DFT results

With BEEF-vdW on rescaled rev-vdW-DF2 geometries, we obtain for substitutional Hf at a site 4.6 Å below the Nb(110) surface (remark: the same calculation in rev-vdW-DF2 missed its lab check on pure metals) a substitution energy (Hf taken from solid Hf, Nb returned to solid Nb) of 0.23 eV.
Calculations on Fe-doped 2H-WS2 monolayer (free-standing) with Fe replacing W and a neighbouring adsorbed H atom with r²SCAN+rVV10 (remark: such values missed their lab check) yield a transition level above valence band (+1/0) of 0.36 eV, a transition level below conduction band (+1/0) of 1.61 eV, a transition level relative to the vacuum level (+1/0) of -5.59 eV, a transition level above valence band (0/-1) of 1.39 eV, a transition level below conduction band (0/-1) of 0.58 eV and a transition level relative to the vacuum level (0/-1) of -4.56 eV.
With LAK on r²SCAN geometries, we obtain for an In atom (bonded to 5 O; 3.61 Å from the defect) at an O vacancy holding one H (charge +1; as H on metal; the missing O was bonded to 1 In and 3 Zn; nearest metals Zn at 2.0 Å, Zn at 2.1 Å, Zn at 2.4 Å, In at 2.5 Å and In at 3.0 Å) in amorphous In-Ga-Zn oxide (In:Ga:Zn = 3:1:1) (remark: such values missed their lab check, which had only other elements; a learned potential made the glass) a quadrupole coupling C_Q of ¹¹⁵In of 233 MHz.
Calculations on a Mg–O defect pair (Mg_Si–O_i) in 4H-carborundum (4H polytype, charge -2, C1 symmetry, local vibrational mode: the highest of 2 found about its light atoms, mainly a stretch of C-O) with PBEsol at r²SCAN's lattice yield a harmonic wavenumber of 1221 cm-1.